Calculated properties

gas-phase reaction Ta(CH3)3Cl2 → Ta(CH2)(CH3)Cl2 + CH4 by ωB97M-V//PBE0-D3(BJ) (remark: not checked against measurements) -> reaction enthalpy at 298 K 64.1 kJ/mol
the gas-phase reaction Ru(C6H6)(chd) → Ru(chd) + C6H6, chd: 1,3-cyclohexadiene by RPBE//PBE0-D3(BJ) (remark: not checked against measurements) -> reaction enthalpy at 298 K 229.2 kJ/mol
gas-phase reaction CH3CH(OH)CH2NCH2 → CH3CHCHNCH2 + H2O by ωB97M-V//PBE0-D3(BJ) (remark: not checked against measurements) -> reaction enthalpy at 298 K 43.4 kJ/mol
gas-phase reaction InEt2(hmds) + HF → InEt2F + SiMe3(NHSiMe3), hmds: bis(trimethylsilyl)amido by CCSD(T)//PBE0-D3(BJ) (remark: not checked against measurements) -> reaction enthalpy at 298 K -34.3 kJ/mol
gas-phase reaction Ta(NtBu)(NMe2)3 → Ta(NtBu)H(NMe2)2 + MeN=CH2 by ωB97M-V//PBE0-D3(BJ) (remark: not checked against measurements) -> reaction enthalpy at 298 K 182.6 kJ/mol, Gibbs energy of reaction at 298 K and 1 bar 126 kJ/mol, Gibbs energy of reaction at 500 K and 1 bar 85 kJ/mol, Gibbs energy of reaction at 700 K and 1 bar 45 kJ/mol
gas-phase silylation Co(tmeda)Cl2 + Si2H6 → Co(tmeda)(SiH3)Cl + SiH3Cl, tmeda: tetramethylethylenediamine by PBE0-D3(BJ)//ωB97X-D3(BJ) (remark: not checked against measurements) -> reaction enthalpy at 298 K 62.9 kJ/mol
oxidative addition Ru(CO)3(g) + N2H4(g) → Ru(NH2)2(CO)3(g) by PBE0-D3(BJ)//ωB97X-D3(BJ) (remark: the same calculation in ωB97M-V missed its lab check on transition metals' reaction enthalpies) -> reaction enthalpy at 298 K -229.0 kJ/mol
gas-phase reaction SiI3N(C(CH3)(NCH(CH3)2))(CH(CH3)2) → SiI3N(C(CH3)(NCH(CH3)2))(CHCH3) + CH3 by PBE0-D3(BJ) (remark: not checked against measurements) -> reaction enthalpy at 298 K 309.4 kJ/mol, reaction entropy at 298 K and 1 bar 185 J/(mol K)
the gas-phase reaction V(NMe2)4 + NH3 → V(NH2)(NMe2)3 + HNMe2 by r2SCAN-D4//PBE0-D3(BJ) (remark: not checked against measurements) -> reaction enthalpy at 298 K 20.3 kJ/mol
the gas-phase ligand exchange ScBr3 + Al(CH3)2Cl → ScBr2Cl + Al(CH3)2Br by PW6B95-D3(BJ)//ωB97X-D3(BJ) (remark: not checked against measurements) -> reaction enthalpy at 298 K 2.1 kJ/mol
gas-phase reaction Hf(CH3)2Cp2 + C6H5OH → Hf(OC6H5)(CH3)Cp2 + CH4, second reactant: a molecular model of a phenolic hydroxyl; surface modeled: an oxidised carbon mask, or a resist by r2SCAN-D4//ωB97X-D3(BJ) (remark: not checked against measurements) -> reaction enthalpy at 298 K -188.3 kJ/mol
gas-phase reaction HfI4 + Si(OH)(OSiH3)3 → Hf(OH)I3 + SiI(OSiH3)3, second reactant: a molecular model of a lone silanol; surface modeled: silica by CCSD(T)//ωB97X-D3(BJ) (remark: not checked against measurements) -> reaction enthalpy at 298 K 35.5 kJ/mol